Calculated properties

Task: estimate the r2SCAN result for tetragonal Sc4Si2N (space group #139).
Answer: modulus of rigidity 64 GPa and Young modulus 160 GPa

Q: What does r2SCAN+rVV10 give for Sc5PTe4 (space group R-3m)?
A: The modulus of rigidity is 41 GPa and the Young modulus is 103 GPa.

Task: estimate the r2SCAN result for tetragonal Fe5Ni7 (space group #123).
Answer: modulus of rigidity 94 GPa and Young modulus 244 GPa

Q: What does r2SCAN give for cubic NaB6 (space group #221)?
A: The modulus of rigidity is 88 GPa and the Young modulus is 218 GPa.

Task: estimate the r2SCAN result for SrCa3Ti4O12 (space group Pm).
Answer: modulus of rigidity 90 GPa and Young modulus 228 GPa

Q: What does LDA give for monoclinic Tc3NiP4 (space group #6)?
A: The modulus of rigidity is 127 GPa and the Young modulus is 323 GPa.

Task: estimate the r2SCAN result for rhombohedral ZnIn2GeO6 (space group #146).
Answer: modulus of rigidity 65 GPa and Young modulus 169 GPa

Task: estimate the r2SCAN result for triclinic Ca12V7MoO32 (space group #1).
Answer: modulus of rigidity 33 GPa and Young modulus 89 GPa

Task: estimate the r2SCAN result for Sc6GeS3 (space group P21/m).
Answer: modulus of rigidity 45 GPa and Young modulus 116 GPa

Q: What does r2SCAN+rVV10 give for ThTaN3 (space group Pnma)?
A: The modulus of rigidity is 142 GPa and the Young modulus is 361 GPa.

Q: What does PBEsol give for tetragonal VAgAl (space group #129)?
A: The modulus of rigidity is 67 GPa and the Young modulus is 173 GPa.

Task: estimate the r2SCAN result for trigonal GdSc2N3 (space group #164).
Answer: modulus of rigidity 139 GPa and Young modulus 335 GPa

Task: estimate the r2SCAN result for Sc3GeN (space group P4/mbm).
Answer: modulus of rigidity 73 GPa and Young modulus 183 GPa

Q: What does r2SCAN+rVV10 give for chalcopyrite BeSiAs2?
A: The modulus of rigidity is 64 GPa and the Young modulus is 154 GPa.

Q: What does r2SCAN give for cubic Y3MgN (space group #221)?
A: The modulus of rigidity is 53 GPa and the Young modulus is 129 GPa.

Q: What does r2SCAN+rVV10 give for hexagonal HfTi3 (space group #191)?
A: The modulus of rigidity is 65 GPa and the Young modulus is 161 GPa.

Q: What does r2SCAN give for monoclinic CaHf4N6 (space group #12)?
A: The modulus of rigidity is 126 GPa and the Young modulus is 309 GPa.

Q: What does r2SCAN+rVV10 give for tetragonal AuCd8Zn7Sn16Sb32 (space group #81)?
A: The modulus of rigidity is 20 GPa and the Young modulus is 52 GPa.

Task: estimate the r2SCAN+U result for Sr16Sc7TiW8O48 (space group P-1).
Answer: modulus of rigidity 74 GPa and Young modulus 193 GPa

Q: What does r2SCAN give for orthorhombic Zr3Ag4Zn2 (space group #66)?
A: The modulus of rigidity is 53 GPa and the Young modulus is 137 GPa.

Q: What does r2SCAN give for tetragonal Ti3Ge2 (space group #127)?
A: The modulus of rigidity is 91 GPa and the Young modulus is 224 GPa.

Q: What does r2SCAN give for orthorhombic SrLaCu4 (space group #47)?
A: The modulus of rigidity is 17 GPa and the Young modulus is 47 GPa.

Task: estimate the r2SCAN result for orthorhombic NbRhP (space group #62).
Answer: modulus of rigidity 90 GPa and Young modulus 241 GPa

Task: estimate the r2SCAN+U result for rutile iron difluoride (space group #136).
Answer: modulus of rigidity 34 GPa and Young modulus 93 GPa

Q: What does r2SCAN give for trigonal Sc2Pd3Ga (space group #164)?
A: The modulus of rigidity is 17 GPa and the Young modulus is 49 GPa.

Q: What does r2SCAN give for NaCl-type thorium monophosphide?
A: The modulus of rigidity is 58 GPa and the Young modulus is 150 GPa.

Task: estimate the r2SCAN result for tetragonal Ti4NH (space group #109).
Answer: modulus of rigidity 78 GPa and Young modulus 201 GPa

Q: What does r2SCAN give for cubic AgCr2Te4 (space group #227)?
A: The modulus of rigidity is 13 GPa and the Young modulus is 37 GPa.

Task: estimate the r2SCAN+U+rVV10 result for monoclinic LuWO4 (space group #13).
Answer: modulus of rigidity 78 GPa and Young modulus 204 GPa

Task: estimate the r2SCAN result for L12 YAl3 (space group Pm-3m).
Answer: modulus of rigidity 71 GPa and Young modulus 166 GPa

Q: What does r2SCAN+rVV10 give for monoclinic ZnPbSbAs (space group #9)?
A: The modulus of rigidity is 25 GPa and the Young modulus is 64 GPa.

Q: What does r2SCAN give for CaSc2Te4 (space group R-3m)?
A: The modulus of rigidity is 15 GPa and the Young modulus is 38 GPa.